Compound; Space group; Functional; Result
ZrAg3Te4; P-43m; r²SCAN+rVV10; "Ag-site Vzz -2.90 ×10²¹ V/m²; asymmetry parameter of the electric field gradient at Ag 0.00; Zr-site Vzz 0.00 ×10²¹ V/m²; Te-site Vzz -21.0 ×10²¹ V/m²; asymmetry parameter of the electric field gradient at Te 0.00"
VCrPd4; P4/mmm; r2SCAN; "shortest V–Pd distance 2.65 Å; shortest Cr–Pd distance 2.68 Å"